DFT results

GGA-PBEsol run on AlCo2Si, thin (110)-oriented layer, ~8 Å thick, indexed on the ordered crystal's axes, outermost Al replaced by In finished: density of states N(E) averaged over approximately E_F ± 0.2 eV = 0.710 states/eV per atom, maximum local spin moment = 0.388 μ_B
GGA-PBEsol run on Mn2Hg5, (100) film, about 10 Å thick, with Au for the outermost Hg finished: average nearest-neighbor distance = 2.760 Å, vertical distance between the top and bottom atoms = 8.492 Å, distance from a substituent to the closest unsubstituted atom of the slab = 2.618 Å
r²SCAN run on cubic TaKO3, niobium substitutional on potassium, 1/8 substitution finished: a-axis length = 3.999 Å, per-atom volume change ΔV/V_0 = 0.229 %
GGA-PBEsol run on BaLaAuTe3 (P21/m), neutral Ba vacancy, 24-atom cell, from the pure elements (remark: doubtful) finished: energy of formation = 4.80 eV